DFT results

HSE06 on r2SCAN geometries predicts that an O atom (bonded to 1 In and 2 Ga; 1.85 Å from the defect) at an O vacancy (charge +2; the missing O was bonded to 3 Ga; nearest metals Ga at 2.3 Å, Ga at 2.3 Å, Ga at 2.9 Å, Zn at 3.0 Å and Ga at 3.0 Å) in amorphous indium gallium zinc oxide with an atomic ratio of In:Ga:Zn = 1:4:1 (remark: such values missed their lab check; a learned potential made the glass; includes a lasting rearrangement of the glass; the sign means little, as η is near 1) has a quadrupole coupling C_Q of ¹⁷O of 4.73 MHz.
r2SCAN predicts that orthorhombic (oIII, Pca2_1) Hf0.5Zr0.5O2 with 1.56% of its oxygen sites left vacant without charge compensation (film orientation (111), biaxial strain -2%, one Hf16Zr16O63 SQS, switching path: uniform, via tetragonal) (remark: the same calculation in r2SCAN+rVV10 missed its lab check; real films switch at far lower fields) has an intrinsic coercive field from the path's steepest slope (forward) of 10.0 MV/cm and an intrinsic coercive field from the path's steepest slope (backward) of 11.2 MV/cm.
HSE06 at r2SCAN's lattice predicts that the Si_C–Ti_Si pair in 4H-CSi (space group P6_3mc) (4H polytype, charge +3, Cs symmetry, local vibrational mode: the 3rd highest of 6, mostly of atoms other than the defect's Si, in a phonon gap) (remark: its lab check passed, but had no case like this; the ground state's spin is unsure) has a harmonic wavenumber of 690 cm-1.
r2SCAN with HSE06 band edges predicts that Ni_Sc in cubic O3Sc2 (8a site, CN = 6 (O), d_avg = 2.12 Å) (remark: less sure for a partly filled d or f shell; the host's gap may be too narrow; this method missed its lab check) has a transition level above valence band (+1/0) of 1.72 eV, a transition level below conduction band (+1/0) of 3.98 eV, a transition level above valence band (0/-1) of 1.96 eV, a transition level below conduction band (0/-1) of 3.73 eV, a transition level above valence band (-1/-3) of 5.28 eV and a transition level below conduction band (-1/-3) of 0.41 eV.
HISS gives a near-interface As dangling bond back-bonded to one Al, one Ga and one In in Al2O3/As-terminated In0.5Ga0.5As(001) (1.1 Å into the In0.5Ga0.5As from interface 1, the upper As-terminated (001) face of In0.5Ga0.5As against Al2O3, total charge 0, reaction: among the atoms of As-H + HF, a step that breaks As-H, Al-O and F-H and forms As-As, O-Al, O-Al, Al-O, Al-O and H-H) (remark: one path at one site in one model; an end point may not be fully relaxed; may include a change elsewhere in the stack; not checked against measurements) an energy of the initial state relative to the neutral passivated site alone and HF in the gas of 0.38 eV and an energy of the final state relative to the neutral passivated site alone and HF in the gas of -1.10 eV.
HSE06 predicts that Ti_i in O4SiZr (space group I4_1/amd) (remark: a lower state may be missing; less sure for a partly filled d or f shell; the host's gap may be too narrow; this method missed its lab check) has a transition level above valence band (+1/0) of 5.52 eV and a transition level below conduction band (+1/0) of 0.94 eV.
HSE06 on r2SCAN geometries predicts that magnesium interstitial in amorphous CaMgSi2O6 (q = +1, EF = Eg/2 above the VBM, average of the lowest-energy sites of all cells) (remark: not checked against measurements; a learned potential made the glass; charge or spin leaves the guest in some cells; an electronic state is unsure) has a solution energy (against a free Mg atom) of -2.20 eV.
ωB97X-D3(BJ) predicts that the vapor-phase conversion of TaF5 and SiCl(CH3)3 into TaClF4 and SiF(CH3)3 by exchange of ligands has a reaction entropy at 298 K and 1 bar of 9.0 J/(mol K) and a zero-point contribution to the reaction enthalpy of -0.1 kJ/mol.
r2SCAN predicts that an O atom (bonded to 1 In, 1 Ga and 2 Zn; 3.45 Å from the defect) at an O vacancy (charge 0; the missing O was bonded to 2 In and 1 Zn; nearest metals In at 1.7 Å, In at 2.2 Å, Zn at 2.4 Å, In at 3.0 Å and In at 3.1 Å) in amorphous indium gallium zinc oxide with an atomic ratio of In:Ga:Zn = 2:1:3 (remark: not checked against measurements; a learned potential made the glass; with the core hole its sign may differ) has an initial-state O 1s binding-energy shift (relative to its element's mean in the defect-free film) of 0.38 eV and an initial-state O 1s binding-energy shift (relative to the same atom without the defect) of -0.19 eV.
DD-r2SCAN predicts that Y_Ca in alpha-CaF2 (M_tot = 0 μ_B at q = +1, M_tot = 1 μ_B at q = 0) (remark: one charge is never the lowest (negative U)) has a mass-weighted displacement ΔQ between the charge states (+1/0) of 2.70 amu^½ Å and a largest displacement of an atom between the charge states (+1/0) of 0.19 Å.
r2SCAN+rVV10 gives the reaction Si-H + H2S → Si-SH + H2 of one molecule with one Si-H bond in hydrogenated amorphous Si network (H12Si108) in which 10% of the atoms are H (at one 1.5 Å bond picked for a low product, with the attacked Si bonded to 1 H and 3 Si, and the leaving H to 1 Si, with the molecule beside it, before it reacts) (remark: a learned potential made the glass; other bonds change too) a Bader charge of the attacked Si of 0.61 e, a Bader charge of the leaving H of -0.64 e, a Bader charge of the molecule's S of -0.07 e and a Bader charge of the transferred H of 0.04 e.
r2SCAN predicts that interstitial O in amorphous Ga-Zn oxide (Ga:Zn = 1:2) (charge -1, with O bonded to Ga at 1.83 Å, Zn at 1.95 Å, Zn at 2.00 Å) (remark: a learned potential made the glass; a lower form of another sort isn't counted) has a Bader charge of that O of -1.24 e.
r2SCAN+rVV10 predicts that the band of the rock of CH3 bonded to N (the highest in wavenumber of 4 such; one mode per cell) at the reacting site before the step NMe2* → NMe* + CH3* (earlier: NMe2 is adsorbed alone) on bare Mo(110) (1.1 nm² cell) has a share of the named motion in the band of 74 %.
PBE0-D3(BJ)/SMD//B3LYP-D4 predicts that the aqueous oxidation of the Ga-P bond of Ga(OH)2(H2O)-PH2 (a cluster model of GaP) by H2O2 with H3O⁺ (3 further explicit waters, etchant at 1 mol/L, its parts already together, multistep oxidation) (remark: this method missed its lab check; includes the metal's uptake of water; the metal may hold too few waters) has a Gibbs energy of the first transition state relative to the separated reactants (3 H transfers, 25 °C) of 6.7 kJ/mol, a Gibbs energy of the first intermediate relative to the separated reactants (with the bond whole and no new group other than water on the metal, 25 °C) of -19.6 kJ/mol, a Gibbs energy of the second transition state relative to the separated reactants (Ga-O forms and 2 H transfers, 25 °C) of 16.9 kJ/mol, a Gibbs energy of the second intermediate relative to the separated reactants (with the bond whole and a new group other than water on the metal, 25 °C) of -13.3 kJ/mol and a Gibbs energy of the third transition state relative to the separated reactants (P-O forms, Ga-P breaks, O-O breaks and H transfer, 25 °C) of 45.5 kJ/mol.
PBEsol on r2SCAN geometries gives Re_i migration in tantalum nitride Ta4N5 (space group I4/m) (remark: not checked against measurements; a lower path may be missing) a migration barrier (in all three dimensions) of 5.13 eV and a solution energy at the highest saddle (against bulk Re) of 8.44 eV.
rev-vdW-DF2 gives solid C15H30N3O6Sb (SMILES CCN(CC)C(=O)[O][Sb]([O]C(=O)N(CC)CC)[O]C(=O)N(CC)CC) (molecular solid, space group: R-3, formula units per primitive cell: 2) (remark: this method missed its lab check on differences between like compounds; probably too high, as the crystal has no thermal expansion or disorder) a sublimation entropy at 298 K and 1 bar of 328 J/(mol K).
r2SCAN gives an O atom (bonded to 2 Ga and 1 Zn at 1.84 to 1.97 Å) in a-GaZnO (Ga:Zn = 5:1) (quenched structure 4, no defects) (remark: such values missed their lab check; a learned potential made the glass) a quadrupole coupling C_Q of ¹⁷O of 5.61 MHz and a field-gradient asymmetry η of 0.60.
harmonic transition-state theory on rev-vdW-DF2 predicts that the elementary step HCHO* → CH2* + O* on PF3-covered Ru(0001) with 2.9 preadsorbed PF3 per nm² (surface cell area 1.02 nm²) (remark: this method missed its lab check on clean surfaces' barriers; any barrier to entering the layer is left out) has a log10 of the reaction probability per collision from the gas (300 °C, if the layer doesn't block it) of -0.1.
r2SCAN predicts that FeAl intermetallic (space group Pm-3m) (sheared along [-1-11] on (112), cell otherwise free to relax) (remark: a lower, probably false magnetic state was set aside; run without spin, though a magnetic state lies lower at the highest stress) has a strain energy (at 1.4% shear strain) of 0.6 meV/atom, a strain energy (at 3.5% shear strain) of 3.9 meV/atom and a strain energy (at 7% shear strain) of 15.2 meV/atom.
RPBE predicts that antimony cluster containing 4 atoms, supported on silver(111) (lowest-energy structure found, unreacted with the surface) (remark: the same calculation in r2SCAN+rVV10 missed its lab check) has a binding energy per atom against isolated adatoms (positive if bound) of 0.42 eV, an energy to detach one atom as an isolated adatom of 0.41 eV, a binding energy per atom against free atoms (positive if bound) of 2.47 eV and an energy to split into adsorbed clusters of 2 and 2 atoms of 0.75 eV.
r2SCAN on r2SCAN+rVV10 geometries predicts that a Ti atom (in C9H21O3Ti; bonded to 3 O, and to Si of the surface) of the adsorbed product of the step Si-H* + Ti(OiPr)4 → Si-Ti(OiPr)3* + iPrOH on H/Si0.5Ge0.5(100)-(2×1) with two H per dimer, one on each atom (surface coverage 0.82 nm⁻²) (remark: one random arrangement of the alloy; the product may have lower forms) has a Bader charge of Ti (ground state) of 2.02 e.
r2SCAN-D4/SMD//B3LYP-D4 with no outer waters gives the aqueous conversion of [Sn(HPO4)(OH)(H2O)]⁻ (distorted trigonal pyramidal, singlet, ligand bound by 1 phosphoryl O, protonated at phosphoryl O) to [Sn(HPO4)(OH)]⁻ (trigonal pyramidal, singlet, ligand bound by 2 phosphoryl O, protonated at phosphoryl O) (balanced by liquid water; ligand, in any protonation state: phosphate) (remark: not checked against measurements) a standard Gibbs energy change at 25 °C of 10.0 kJ/mol.
r2SCAN+rVV10//rev-vdW-DF2 predicts that the reaction MoF6* → MoF5* + F* on Si-terminated Mo3Si(110) precovered with 14.8 F per nm² (surface cell area 1.35 nm²) (remark: the same calculation in rev-vdW-DF2 missed its lab check on clean surfaces' barriers; the layer has a lower arrangement that the search missed; the saddle has no imaginary mode on a rigid slab; the surface itself rearranges; the layer rearranges into a higher form than its reference, and a lower one may exist; may include a further rebuilding of the surface; any barrier to entering the layer is left out) has an energy of the transition state relative to the gas-phase reactant of -0.68 eV.
r2SCAN on HSE06 geometries predicts that the Y_Al–V_Al pair in wurtzite AlN (space group P6_3mc) (charge -1, spin 1, about Cs symmetry, nucleus: Al with 4 N at 1.78 to 1.92 Å, 3.14 Å from the atom with the most spin, mean of 2 alike) (remark: the isotropic part lacks core polarization) has an isotropic ²⁷Al hyperfine coupling a of -3.96 MHz and an axial ²⁷Al hyperfine coupling b (A∥ = a + 2b) of 0.38 MHz.